Calculated properties

formula & functional & remark & log10 of the first-order rate coefficient at the high-pressure limit, in s⁻¹, at 200 °C & log10 of the first-order rate coefficient at the high-pressure limit, in s⁻¹, at 300 °C & log10 of the first-order rate coefficient at the high-pressure limit, in s⁻¹, at 400 °C \\
\hline
the gas-phase reaction GeCl3(OiPr) → GeCl3(OH) + propene & transition-state theory on ωB97M(2)//PBE0-D3(BJ) & not checked against measurements & -11.4 & -7.0 & -3.9 \\
gas-phase reaction SiH2(NHtBu)2 → SiH2(NH2)(NHtBu) + Me2C=CH2 & transition-state theory on ωB97M(2)//PBE0-D3(BJ) & not checked against measurements & -20.7 & -14.8 & -10.6 \\
gas-phase reaction AsH2(OEt) → AsH + EtOH & transition-state theory on ωB97M-V//PBE0-D3(BJ) & not checked against measurements; the products need a change of spin & -10.0 & -5.9 & -2.9 \\
gas-phase reaction TaO(OiPr)3 → Ta(O)H(OiPr)2 + Me2CO & transition-state theory on PBE0-D3(BJ) & not checked against measurements; the saddle lies below the separated products & -6.9 & -3.2 & -0.6 \\
gas-phase reaction SiH2Cl2 → SiCl2 + H2 & transition-state theory on CCSD(T)//PBE0-D3(BJ) & not checked against measurements & -20.6 & -14.6 & -10.4 \\
gas-phase reaction SeH(nPr) → SeH2 + propene & transition-state theory on ωB97M-V//PBE0-D3(BJ) & not checked against measurements & -16.9 & -11.5 & -7.7 \\
the gas-phase reaction SnH3(NHMe) → SnH2 + MeNH2 & transition-state theory on PBE0-D3(BJ) & not checked against measurements & -7.2 & -3.6 & -1.1 \\
gas-phase reaction SnH3(OEt) → SnH4 + MeCHO & transition-state theory on ωB97M(2)//PBE0-D3(BJ) & not checked against measurements & -11.3 & -6.9 & -3.9 \\
gas-phase reaction BMe2(NiPr2) → BHMe2 + iPrN=CMe2 & transition-state theory on ωB97M(2)//PBE0-D3(BJ) & not checked against measurements & -9.6 & -5.5 & -2.7 \\
gas-phase reaction InMe2(StBu) → InMe2(SH) + Me2C=CH2 & transition-state theory on PBE0-D3(BJ) & not checked against measurements & -10.5 & -6.0 & -2.9 \\
gas-phase reaction Ti(OtBu)4 → Ti(OH)(OtBu)3 + Me2C=CH2 & transition-state theory on ωB97M(2)//PBE0-D3(BJ) & not checked against measurements & -10.9 & -6.6 & -3.5 \\
gas-phase reaction TaCl4(OiPr) → TaHCl4 + Me2CO & transition-state theory on CCSD(T)//PBE0-D3(BJ) & not checked against measurements; the saddle lies below the separated products; a structure keeps a stray imaginary mode & -6.2 & -2.8 & -0.4 \\
gas-phase reaction Ti(NMe2)3(NiPr2) → TiH(NMe2)3 + iPrN=CMe2 & transition-state theory on ωB97M(2)//PBE0-D3(BJ) & not checked against measurements & -6.8 & -3.3 & -0.9 \\
gas-phase reaction AlH2Cl → AlH + HCl & transition-state theory on r²SCAN-D4//PBE0-D3(BJ) & not checked against measurements; the saddle lies below the separated products & -17.6 & -12.1 & -8.2 \\
the gas-phase reaction GaMe2(OtBu) → GaMe2(OH) + Me2C=CH2 & transition-state theory on PBE0-D3(BJ) & not checked against measurements & -13.2 & -8.5 & -5.1 \\
the gas-phase reaction Ti(C5Me5)(OiPr)3 → Ti(C5Me5)(OH)(OiPr)2 + propene & transition-state theory on ωB97M-V//PBE0-D3(BJ) & not checked against measurements & -14.9 & -9.9 & -6.4 \\
gas-phase reaction Si(NMe2)3(OEt) → Si(NMe2)3(OH) + C2H4 & transition-state theory on CCSD(T)//PBE0-D3(BJ) & not checked against measurements & -16.6 & -11.3 & -7.6 \\
gas-phase reaction Mo(O)HBr3 → MoOBr2 + HBr & transition-state theory on ωB97M(2)//ωB97M-V & not checked against measurements; the program warned about an electronic state; the products need a change of spin & 4.8 & 6.4 & 7.5 \\
the gas-phase reaction Lu(OMe)3 → LuH(OMe)2 + HCHO & transition-state theory on ωB97M(2)//PBE0-D3(BJ) & not checked against measurements; the saddle lies below the separated products & -9.9 & -5.0 & -1.5 \\
gas-phase reaction MoO2HBr → MoO2 + HBr & transition-state theory on r²SCAN-D4//PBE0-D3(BJ) & not checked against measurements; the saddle lies below the separated products; the products need a change of spin & -18.2 & -12.0 & -7.7 \\
gas-phase reaction Hf(NEt2)4 → Hf(NHEt)(NEt2)3 + C2H4 & transition-state theory on PBE0-D3(BJ) & not checked against measurements & -16.2 & -11.1 & -7.5 \\
the gas-phase reaction CdH2 → Cd + H2 & transition-state theory on r²SCAN-D4//ωB97M-V & not checked against measurements & -16.7 & -11.2 & -7.3 \\
gas-phase reaction SeH(OtBu) → Se + tBuOH & transition-state theory on PBE0-D3(BJ) & not checked against measurements; the products need a change of spin & -4.9 & -1.8 & 0.5 \\
gas-phase reaction SiH3(NsBu2) → SiH(NsBu2) + H2 & transition-state theory on ωB97M-V//PBE0-D3(BJ) & not checked against measurements & -14.5 & -9.6 & -6.2 \\
the gas-phase reaction Sn(iPr)Cl3 → SnHCl3 + propene & transition-state theory on r²SCAN-D4//PBE0-D3(BJ) & not checked against measurements & -20.0 & -14.1 & -10.0 \\
gas-phase reaction ZnCl(NHiPr) → ZnCl(NH2) + propene & transition-state theory on PBE0-D3(BJ) & not checked against measurements & -15.8 & -10.7 & -7.1 \\
the gas-phase reaction BCl2(NEt2) → BHCl2 + EtN=CHMe & transition-state theory on ωB97M(2)//PBE0-D3(BJ) & not checked against measurements & -14.4 & -9.5 & -6.1 \\
gas-phase reaction GaCl2(NiPr2) → GaHCl2 + iPrN=CMe2 & transition-state theory on PBE0-D3(BJ) & not checked against measurements & -2.8 & 0.0 & 2.1 \\
the gas-phase reaction SiH3(CF3) → SiH2 + CHF3 & transition-state theory on PBE0-D3(BJ) & not checked against measurements & -18.4 & -12.8 & -8.9 \\
gas-phase reaction ZnH(CF3) → Zn + CHF3 & transition-state theory on PBE0-D3(BJ) & not checked against measurements & -20.0 & -14.0 & -9.8 \\
gas-phase reaction BiH2(NMe2) → BiH3 + MeN=CH2 & transition-state theory on ωB97M(2)//PBE0-D3(BJ) & not checked against measurements & -16.8 & -11.5 & -7.8 \\
gas-phase reaction SbH2(NEtMe) → SbH3 + MeN=CHMe & transition-state theory on ωB97M-V//PBE0-D3(BJ) & not checked against measurements & -15.8 & -10.6 & -7.0 \\